At the HSE06 level, triclinic BaAg2SnTeSe3 (-111) in P1 (terminated by Se over Se and AgSn, from the bulk band edges) shows an ionization energy of 4.89 eV.

According to r2SCAN, the (110) surface of alpha-Cu2P2O7 in C2/c (ending in 3 O over Cu, from the bulk band edges) has an ionization energy of 6.81 eV.

At the HSE06 level, orthorhombic lanthanum yttrium selenide LaYSe3 (101) in Pnma (terminated by La (out of LaSe2) over 2 Se (out of LaSe2) and Se, from the bulk band edges) shows an ionization energy of 4.79 eV.

At the HSE06 level, the (001) surface of V2O5 in Pnma (ending in half a plane of O over O, O, V, 2 O, V, V, 2 O, V, O, O, 2 O and O, from the bulk band edges) shows an ionization energy of 9.80 eV.

At the r2SCAN level, rhombohedral strontium aluminum germanide Sr14Al8Ge3 (0001) in R-3 (terminated by half a layer of Sr over Al, from the bulk band edges) shows an ionization energy of 2.66 eV.

At the HSE06 level, the (100) surface of zinc-blende InSb in F-43m (ending in half a plane of In over Sb, from the bulk band edges) shows an ionization energy of 4.59 eV. In experiments on InSb (F-43m), the ionisation energy is 4.8 eV (photoemission threshold).

According to HSE06, the (100) surface of Ba2ZrF8 in Pnma (ending in Ba over 2 F, from the bulk band edges) has an ionization energy of 8.90 eV.

At the HSE06 level, orthorhombic cadmium orthosilicate (001) in Fddd (terminated by 2 O over Cd2Si, from the bulk band edges) shows an ionization energy of 7.79 eV.